r2SCAN meta-GGA gives P3Pd9Sb2Sr in P-62m a crystal density of 8.55 g cm⁻³, a signed distance to the hull of all other phases (positive above) of 261 meV/atom, a cohesive energy per atom of 3.96 eV/atom and a DOS at the Fermi level of 0.39 per eV per atom.
r2SCAN+rVV10 gives BiCsHgSe3 in Cmcm a crystal density of 6.79 g cm⁻³, a signed distance to the hull of all other phases (positive above) of 9 meV/atom and a cohesive energy per atom of 2.74 eV/atom.